LAK predicts that intermetallic MgAlIn$_{2}$ [I$\bar{4}$m2] (biaxially strained by +3% in the (001) plane) has a mean atomic volume of 23.2 Å^3/atom.
HSE06+D3(BJ) predicts that hafnium selenide (Hf$_{3}$Se$_{2}$) [I4/mmm] (+0.5% [110] uniaxial strain) (remark: without LO-TO splitting) has an ω$_{max}$(Γ) of 217 cm⁻¹.
LDA gives Sn6SiO8 [F-43m] (remark: doubtful) a reciprocal of the direction-averaged inverse hole effective mass of 0.630 m_0.
r2SCAN+D4 predicts that Zn$_{2}$Cd$_{2}$S$_{3}$Se [Pm] (lattice parameters set to Mg$_{2}$Zn$_{2}$S$_{3}$Se values) has a mean clamped-ion dielectric constant of 5.643 and a polarization-averaged long-wavelength refractive index of 2.376.
PBEsol predicts that Zn$_{4}$SSe$_{2}$Te [P$\bar{4}$m2] has an electron effective mass of 0.10 m_0.
r²SCAN predicts that titanium iridium germanide (TiIrGe) [P$\bar{6}$m2] (uniaxially strained by +1.5% along [0001], zero transverse strain) has a wavenumber of the lowest-lying optical phonon at the Brillouin zone centre (negative if imaginary) of 109.6 cm⁻¹.
MS2 gives intermetallic LaNiBi$_{2}$ [P4/nmm] a calculated band-gap energy of 0.00 eV.
SevenNet-l3i5 (machine-learned potential) predicts that CdHg$_{3}$SSe$_{3}$ [R3m] has a mean atomic volume of 23.7 Å^3/atom.
PET-MAD-S 1.6 (machine-learned potential) gives In4N3Sb [R3m] a wavenumber of the lowest-lying optical phonon at the Brillouin zone centre (negative if imaginary) of 22.57 cm⁻¹.
r²SCAN predicts that zirconium titanium tin silicide (Zr$_{3}$Ti$_{3}$Sn$_{2}$Si) [P$\bar{6}$2m] (remark: doubtful) has a resistivity ρ at 300 K of 65.9 micro-ohm cm.
GFN1-xTB (tight binding) predicts that indium gallium aluminum nitride (In$_{2}$Ga$_{2}$AlN$_{5}$) [R3m] has a wavenumber of the lowest-lying optical phonon at the Brillouin zone centre (negative if imaginary) of 47.19 cm⁻¹.
HSE06 gives AlInGa2S4Se2 [P1] a mean atomic volume of 24.4 Å^3/atom.
r²SCAN gives beryllium mercury zinc selenide (BeHg$_{2}$Zn$_{2}$Se$_{5}$) [I$\bar{4}$m2] (-2.4% [100] uniaxial strain) a mean atomic volume of 23.7 Å^3/atom.
PBEsol predicts that Mg3ZnO4 [Pmm2] has a wavenumber of the lowest-lying optical phonon at the Brillouin zone centre (negative if imaginary) of 90.79 cm⁻¹, a directionally averaged lattice thermal conductivity κ$_{L}$ at 300 K of 25.34 W/m·K and a directionally averaged lattice thermal conductivity at 300 K without isotope scattering of 26.18 W/m·K.
PBEsol predicts that Ga$_{4}$CaP$_{4}$S [R3m] has a wavenumber of the lowest-lying optical phonon at the Brillouin zone centre (negative if imaginary) of -32.06 cm⁻¹.
HSE06 gives intermetallic Mo$_{2}$RhAg [Pmmm] a calculated band-gap energy of 0.00 eV.
PBEsol predicts that Fe$_{4}$Y$_{4}$B$_{3}$C [I4mm] (remark: doubtful: it relaxed to a cell whose proportions differ from the given one's by over 8%) has an average DOS within approximately ±0.4 eV of the Fermi level of 0.950 states/eV per atom, a spin polarisation of the electronic states near the Fermi level of -16.22 %, a G$_{H}$ of 48.37 GPa, an E$_{Hill}$ of 119.2 GPa, a highest Gamma-point phonon wavenumber of the calculated cell of 596.1 cm⁻¹ and a maximum spin magnetic moment on a single atom of 0.525 μB.
r²SCAN gives Mg$_{2}$SO [Cmmm] (strained +5.4% in shear between [010] and [100]) a static ε$_{r}$ of 6.5.
PET-OMAD-S (machine-learned potential) predicts that BaMgCd [P-6m2] has a compression modulus of 20 GPa.
r²SCAN gives Na2TiF6 [P-31m] a cell length a of 5.353 Å, a lattice parameter c of 4.619 Å, a density of 3.011 g/cm3 and a mean nearest-neighbor separation of 1.967 Å. As measured, Na2TiF6 (hexagonal, P-3m1) has a density of 2.78 g/cm³.
MACE-MPA-0 (machine-learned potential) predicts that cadmium hafnium oxide (CdHfO$_{3}$) [Cmcm] has a mean atomic volume of 12.6 Å^3/atom.
r2SCAN+rVV10 predicts that magnesium cadmium zinc selenide (Mg$_{3}$CdZn$_{2}$Se$_{6}$) [P1] has an electron effective mass of 0.17 m_0.
PET-MAD-S 1.6+D3(BJ) (machine-learned potential) predicts that HfSn2S5Se [Cm] (-3% uniaxial strain along [001]) (remark: without LO-TO splitting) has an ω$_{max}$(Γ) of 340 cm⁻¹.
r²SCAN predicts that 2H delafossite AlAgO$_{2}$ has a G$_{H}$ of 64.83 GPa, an E$_{Hill}$ of 173.2 GPa, an E − E(R$\bar{3}$m) of -0.05 meV atom⁻¹ and a ν$_{VRH}$ of 0.336.
M11 predicts that Ca$_{2}$SbI [R$\bar{3}$m] has a calculated smallest direct gap of 6.113 eV.
SevenNet-0 (machine-learned potential) predicts that Rb$_{2}$SeI$_{4}$ [I4/mmm] has a compression modulus of 7 GPa.
PBEsol gives intermetallic Ti$_{6}$InGa [P$\bar{6}$m2] (remark: without LO-TO splitting) an ω$_{max}$(Γ) of 277 cm⁻¹.
r²SCAN predicts that AlTlCu$_{2}$SeS$_{3}$ [P1] has a mean atomic volume of 21.0 Å^3/atom.
r²SCAN gives intermetallic WRuCu$_{2}$ [I4/mmm] an average DOS within approximately ±0.2 eV of the Fermi level of 0.502 states/eV per atom, a ⟨v$_{F}$⟩ of 5.396 10⁵ m/s, a Drude plasma energy ħω_p averaged over directions of 5.844 eV, an unscreened plasma energy in the basal plane of 6.612 eV, a c-axis unscreened plasma energy of 3.875 eV and a ρ$_{0λ}$ averaged over transport directions of 9.156 10⁻¹⁶ Ω m².
PBEsol predicts that intermetallic VCuAl [P4/nmm] has a wavenumber of the lowest-lying optical phonon at the Brillouin zone centre (negative if imaginary) of 139.7 cm⁻¹.
WC gives Cs3AuI2 [I4/mmm] a calculated band-gap energy of 2.97 eV.
HSE06 predicts that Zn3S2Se [R3m] (+4.5% biaxial strain in the (0001) plane, other dimensions held) has a calculated smallest direct gap of 2.500 eV.